crystal, space group, theory, mean distance from the In site to its 6 nearest neighbours [Å]
Pd3PtIn4, Pm, DFT-r2SCAN, 2.787